Simulation summary

| compound | symmetry | case | theory | remark | result |
|---|---|---|---|---|---|
| the reaction Si2H6* → SiH3SiH2* + H* on Ru(0001) precovered with 11.8 O per nm² | - | 1.02 nm² cell | optB88-vdW//rev-vdW-DF2 | the same calculation in rev-vdW-DF2 missed its lab check on clean surfaces' barriers; it may split as it lands | activation barrier from the adsorbed reactant 0.16 eV |
| gaseous BH3(PMe3) | - | name: trihydrido(trimethylphosphine)boron | ωB97M-V//ωB97X-D3(BJ) | - | P 3p share of the orbital emptied by vertical ionization 31 %; B 2p share of the orbital emptied by vertical ionization 28 %; H 1s share of the orbital emptied by vertical ionization 22 %; C 2p share of the orbital emptied by vertical ionization 11 %; root-mean-square radius of the orbital emptied by vertical ionization 1.8 Å |
| H-terminated Si(110) (one H per surface Si atom) | - | etch step (*Si)(*SiH)2SiH + H2O(g) → (*Si)(*SiH)SiH(OH) + *SiH2 (H2O breaking the Si-Si chain bond), supercell cross-section 1.25 nm² | r2SCAN+rVV10 | this method missed its lab check on barriers | activation barrier (from the adsorbed state) 1.83 eV; transition-state energy (relative to the separated reactants) 1.68 eV; reverse barrier 1.47 eV; overall barrier (largest rise from any state to a later one) 1.83 eV |
| m-ZrO$_2$ ($\bar{1}$11) slab in vacuum (P21/c, 5 cation layers) | - | 4 O removed per 44 Å² of each surface, with 2 F added in place of each | r2SCAN+rVV10 | not checked against measurements | mean bond length in cation layer 1 (counted from the surface, mean of both faces) 2.111 Å; mean bond length in cation layer 2 (counted from the surface, mean of both faces) 2.141 Å; mean bond length in cation layer 3 (counted from the surface, mean of both faces) 2.143 Å |
| gas-phase dissociative electron attachment e⁻ + EtPO3H2 → CH3CHP(O)(OH)2⁻ + H | - | parent molecule: ethylphosphonic acid | PBE0-D3(BJ)//ωB97X-D3(BJ) | not checked against measurements | thermochemical threshold energy at 0 K 2.63 eV |
| short-circuited W(110)/Pca2_1-ZrO$_2$(001)/W(110) heterostructure | - | monodomain film of 8 cation layers, body-centered cubic tungsten strained to match it, abrupt interfaces, cubic fluorite as the nonpolar reference | r2SCAN+rVV10 | this method missed its lab check; includes any change in the interface's bonding | change in the electron barrier on polarization switching (pointing away from the electrode minus toward it) -0.13 eV; change in the electron barrier on polarization switching (pointing away from the electrode minus toward it, scaled to a thick film) -0.12 eV; effective screening length -0.010 Å |
| LiNi$_2$Si | Fm$\bar{3}$m | crystal structure from r2SCAN | PBEsol + Boltzmann transport with a constant relaxation time | the same calculation in r2SCAN missed its lab check on Hall coefficients for a constant mean free path | ordinary weak-field Hall coefficient at 295 K (negative if electron-like) 0.400 ×10⁻¹⁰ m³/C |
| gas-phase dissociative electron attachment e⁻ + Ga(CH2SiMe3)Cl2 → GaCl2 + CH2SiMe3⁻ | - | - | ωB97M-V//ωB97X-D3(BJ) | not checked against measurements | thermochemical threshold energy at 0 K 2.43 eV |
| gas-phase reaction Al(allyl)Me2 → AlMe2 + allyl | - | - | a collision-limit estimate on ωB97M-V//PBE0-D3(BJ) | not checked against measurements | log10 of an upper bound on the high-pressure rate constant in s⁻¹ (200 °C) -14.0; log10 of an upper bound on the high-pressure rate constant in s⁻¹ (300 °C) -8.3; log10 of an upper bound on the high-pressure rate constant in s⁻¹ (400 °C) -4.3 |
| bixbyite In$_2$O$_3$ | - | iron on the indium site, S6-symmetric In site, neutral, 5 unpaired electrons, 1e20 defects/cm³, 300 K, relaxation-time approximation | PBEsol (partly with r2SCAN force constants) + T-matrix and Boltzmann transport | the same calculation in r2SCAN missed its lab check; leaves out scattering by the defect's spin or reorientation | phonon frequency (below which 50% of the heat is carried) 1.5 THz; phonon mean free path (below which 50% of the heat is carried) 120 nm |
| α-cristobalite SiO2(101) with 4.9 single silanols per nm² | - | reaction O-H* + TiBr4 → O-TiBr3* + HBr (first ligand exchange), 1.63 nm² cell | transition-state theory on rev-vdW-DF2//r2SCAN+rVV10 | r2SCAN+rVV10 missed its lab check on barriers | log10 of the rate of crossing the barrier in s⁻¹ (from the gas at 1 Torr, per free site, 100 °C) 0.1; log10 of the rate of crossing the barrier in s⁻¹ (from the gas at 1 Torr, per free site, 200 °C) 0.0; log10 of the rate of crossing the barrier in s⁻¹ (from the gas at 1 Torr, per free site, 300 °C) -0.1; log10 of the rate of crossing the barrier in s⁻¹ (from the gas at 1 Torr, per free site, 400 °C) -0.1; log10 of the rate constant of crossing the barrier in s⁻¹ (from the adsorbed state, 100 °C) 5.5; log10 of the rate constant of crossing the barrier in s⁻¹ (from the adsorbed state, 200 °C) 6.9 |
| BH3 adsorbed on amorphous HfO2 with 6.7 OH per nm² | - | coverage 0.84 per nm², intact | HSE06-D3//r2SCAN+rVV10 | not checked against measurements; one small patch, and a learned potential made the glass | adsorption energy (against half a free B2H6 molecule) -0.93 eV |
| Ge (Fd-3m) doped with 1.56 at.% substitutional Tl (6.8×10²⁰ cm⁻³) | - | neutral dopants arranged periodically, fixed undoped r2SCAN cell, without spin-orbit interaction, E$_c$ evaluated at L | HSE06 on r2SCAN geometries | not checked against measurements | shift on doping of the lowest level into which the valence band edge splits -0.888 eV; spectral weight of the lowest level into which the valence band edge splits 8 %; shift on doping of the second-lowest level into which the valence band edge splits 0.179 eV; spectral weight of the second-lowest level into which the valence band edge splits 91 % |
| gaseous ZrF2(NMe2) | - | name: (dimethylamido)difluorozirconium | B2GP-PLYP-D3(BJ)//ωB97X-D3(BJ) | not checked against measurements | vertical ionization energy 6.77 eV; adiabatic ionization energy 6.65 eV; vertical electron affinity 0.54 eV; adiabatic electron affinity 0.60 eV; anion vertical detachment energy 0.62 eV |
| β-Ga$_2$O$_3$ | - | copper on the gallium site, charge +1, spin 3/2, on the Ga site with 6 O at a mean 2.00 Å, about Cs symmetry, nucleus: O with 3 Ga at 1.86 to 2.08 Å and 1 Cu at 2.03 Å, 2.03 Å from the atom with the most spin, mean of 2 alike | HSE06 | - | net p spin on the atom (in its PAW sphere) 0.111 electrons |
| 2H-MoSe2 (P63/mmc) with As on 1% of the Se sites (3.2×10²⁰ cm⁻³) | - | bulk layered crystal, periodic array of neutral dopants, at the undoped r2SCAN+rVV10 lattice, no spin-orbit coupling | LAK on r2SCAN+rVV10 geometries | not checked against measurements | energy of the conduction valley at 0.25 of the way from K to H relative to the band edge (undoped host) 0.172 eV; change on doping in the energy of the conduction valley at 0.25 of the way from K to H relative to the band edge -0.002 eV; depth of the valence valley at K below the valence band edge (undoped host) 0.315 eV; change on doping in the depth of the valence valley at K below the valence band edge -0.015 eV |
| m-Hf$_{0.5}$Zr$_{0.5}$O$_2$ (111) slab in vacuum (P21/c, 5 cation layers) | - | alternating planes of hafnium and zirconium, uptake of 3 NH$_3$ per 49 Å² cell on each face | r2SCAN+rVV10 | not checked against measurements | surface energy (mean of both faces, relative to the crystal and free NH3 at 0 K) 0.52 J/m2; energy relative to the bulk monoclinic (P21/c) phase and free NH3 at 0 K 158.2 meV per cation; energy change from the bare film (per NH3 taken up, negative if favorable) -1.148 eV |
| gas-phase dissociation AsH(OMe) → AsH + OCH3 | - | - | B2GP-PLYP-D3(BJ)//ωB97X-D3(BJ) | not checked against measurements | bond dissociation energy at 0 K 2.80 eV |
| amorphous oxide with a metal composition of In:Ga:Zn = 4:1:1 | - | Zn atom (neighbours O at 1.91, 1.91 and 2.06 Å; H at 1.64 Å; nearest metal Ga at 3.01 Å; 1.64 Å from the defect) at an O vacancy holding one H (charge -1; as H on metal; the missing O was bonded to 3 In and 1 Zn; nearest metals Ga at 1.7 Å, In at 1.7 Å, In at 2.5 Å, In at 2.9 Å and Zn at 3.2 Å) | HSE06 ΔSCF on r2SCAN geometries | not checked against measurements; a learned potential made the glass; metals trap two of the electrons, and in HSE06 such forms are almost never as stable as charge +1; without the cell's charged background, about 0.2 eV higher per unit of positive charge | core-level Zn 2p binding-energy shift (relative to its element's mean in the defect-free film) -0.37 eV |
| bare Co(0001) against SiOCH (modelled by methylated amorphous SiO$_2$ with 2.8 Si-CH$_3$ and 1.4 OH per nm²) | - | initial uptake of bis(ethylcyclopentadienyl)ruthenium after the inhibitor aniline (100 Pa; a full layer wherever it stays), under 10 Pa of precursor | transition-state theory on r2SCAN+rVV10 (no better than guessing on published processes) | this method missed its lab check on sticking probabilities; first steps on ideal surfaces, not a film's selectivity; one patch of a glass that a learned potential made; the slab may have a lower form; this approach missed its lab check on selectivity; uptake on Co(0001) may be too high; uptake on SiOCH is rough | log10 of the uptake rate on Co(0001) over that on SiOCH (250 °C) 9.5; log10 of the uptake rate on Co(0001) over that on SiOCH (350 °C) 7.2 |
| am-Al$_2$O$_3$ with a surface OH concentration of 7.2 per nm² | - | C atom (bonded to 2 H, N and C; one of 2 alike) of intact adsorbed HNEt2, adsorbed at an areal density of 0.90/nm² | r2SCAN on r2SCAN+rVV10 geometries | one small patch, and a learned potential made the glass; the surface is metastable, as it has a lower form | Bader charge of C (ground state) 0.32 e; Bader charge of C (with the core hole, counting its charge) -0.78 e; adsorbate's gain of Bader electrons with the core hole (which overstates the charge transfer) 0.09; range of the initial-state C 1s shifts over the like atoms (highest less lowest) 0.13 eV |
| gaseous Zn2(S2CNEt2)4 | - | from the crystal with space group P21/c, 2 formula units per primitive cell | rev-vdW-DF2 | - | dipole moment 0.00 D; lowest harmonic wavenumber 6 cm-1; mean Zn-S bond length 2.380 Å |
| HfO$_2$ in the tetragonal P42/nmc structure with Tb replacing 12.5% of the cations, charge-balanced by vacancies on 3.12% of the O sites | - | stress-free, Hf$_{28}$Tb$_4$O$_{62}$ SQS supercell, one configuration | HSE06 | not checked against measurements; the tetragonal cell is distorted, and is tetragonal only on average; 4f levels left out | theoretical band gap (counting any defect levels) 5.93 eV |
| surface reaction RhCl(CO)$_2$(ads) + Zn(ads) → Rh(CO)$_2$(ads) + ZnCl(ads) on Rh(111) | - | - | rev-vdW-DF2 | this method missed its lab check; close to its periodic image, so may depend on the cell's size; a lower path, on which other bonds change too, may exist | activation barrier from the separately adsorbed reactants 0.50 eV |
| amorphous In-Zn oxide (In:Zn = 1:3) | - | O atom (bonded to 1 In and 4 Zn; 2.95 Å from the defect) at an O vacancy holding one H (charge +1; as H on metal; the missing O was bonded to 1 In and 3 Zn; nearest metals Zn at 2.0 Å, Zn at 2.0 Å, In at 2.4 Å, Zn at 2.4 Å and Zn at 3.2 Å) | r2SCAN | not checked against measurements; a learned potential made the glass; without the cell's charged background, about 0.2 eV higher per unit of positive charge; with the core hole its sign may differ | initial-state O 1s binding-energy shift (relative to its element's mean in the defect-free film) 0.61 eV; initial-state O 1s binding-energy shift (relative to the same atom without the defect) 0.28 eV |
| bare Au(111) substrate | - | ordered monolayer of the phosphonic acid C18H39O3P (R-PO(OH)2 → RPO3H* + ½ H2, R = octadecyl), packing density 3.43 molecules/nm², 1 per supercell | BEEF-vdW on rev-vdW-DF2 geometries | this kind of calculation missed its lab check; such changes were mostly too negative; without the herringbone reconstruction | change in work function on coating -0.60 eV |
| elementary step CCF* + * → CF* + C* on Ir(111) | - | - | harmonic transition-state theory on RPBE//rev-vdW-DF2 | the saddle has no imaginary mode on a rigid slab; DFT didn't follow the whole path | log10 of the forward rate constant in s⁻¹ (200 °C) 6.8; log10 of the forward rate constant in s⁻¹ (300 °C) 7.8; log10 of the forward rate constant in s⁻¹ (400 °C) 8.6; log10 of the backward rate constant in s⁻¹ (300 °C, per site at unit coverages) -0.1 |
| second transition state in the aqueous cleavage of the B-O bond of B(OH)2-OSi(OH)3 (a cluster model of borosilicate glass) by H2O2 (keeping its O-O bond) | - | 3 further explicit waters, etchant at 1 mol/L, associative path; at this point: H transfer | B3LYP-D4/C-PCM | - | B-O distance (bond to the leaving group) 1.552 Å; magnitude of the imaginary frequency 594 cm-1 |
| Ga-doped wurtzite Zn$_{0.67}$Mg$_{0.33}$O with Ga on 12.5% of cation sites and charge-compensating vacancies on 6.25% of cation sites | - | 0 GPa, Zn$_{23}$Mg$_{16}$Ga$_6$O$_{48}$ quasirandom supercell, single configuration, one polar domain | r2SCAN+rVV10 | not checked against measurements | elastic constant C11 188 GPa; elastic constant C12 109 GPa; elastic constant C13 96 GPa; elastic constant C33 135 GPa; elastic constant C44 41 GPa |
| Cu in place of one Si atom in the top plane of the Si-terminated hexagonal MoSi2(10-11) surface | - | - | rev-vdW-DF2 | - | height of Cu above the clean surface's top atoms 0.12 Å; displacement of Cu from the lattice site 0.39 Å; distance from Cu to the nearest Si 2.36 Å; distance from Cu to the nearest Mo 2.62 Å; Bader charge of Cu -0.06 e; largest displacement of a host atom 0.22 Å |
| clean copper (111) surface | - | reaction HfCp(NMe2)3 → Hf(C5H5)(NMe2)2* + NMe2* (HfCp(NMe2)3 = (cyclopentadienyl)tris(dimethylamido)hafnium) at a full inhibitor layer of acetylacetone (enol) (bound by Hacac → C5H7O2* + ½ H2; 2.7 per nm²), simulation cell cross-section 1.48 nm² | r2SCAN+rVV10 | not checked against measurements; a structure isn't fully relaxed; from a constrained structure, not a true saddle; the inhibitors move aside, over an unknown barrier | transition-state energy (relative to the separated reactants) 1.49 eV; activation barrier (from the adsorbed state) 2.21 eV; shift of the transition-state energy by the inhibitor (inhibited less uninhibited surface, each at its best site) 2.27 eV |
| gaseous [AlMe2Cl]2 | - | name: chlorodimethylaluminium dimer | ωB97M-V//ωB97X-D3(BJ) | not checked against measurements; unsure, as CCSD(T) disagrees | anion vertical detachment energy (the anion is rearranged) 3.00 eV |